Calculated properties

orthorhombic TaScO4 (Pmn21) by r2SCAN => cell volume per atom 19 Å3/atom
cubic VNbRbCsN4 (F-43m) by PBEsol => cell volume per atom 20 Å3/atom
tetragonal WSc (P4/nmm) by r2SCAN+SOC => cell volume per atom 20 Å3/atom
tetragonal SnAg3Ba (I4mm) by r2SCAN => cell volume per atom 26 Å3/atom
tetragonal Al3Sc5 (P4/mmm) by r2SCAN => cell volume per atom 21 Å3/atom
rhombohedral Pd2Mo (R-3m) by MEAM (force field) => cell volume per atom 15 Å3/atom
rhombohedral BiKSTe (R3m) by PBEsol => cell volume per atom 31 Å3/atom
tetragonal ordered Hf0.25Zr0.75InN2 (I4mm) by PBEsol => cell volume per atom 12 Å3/atom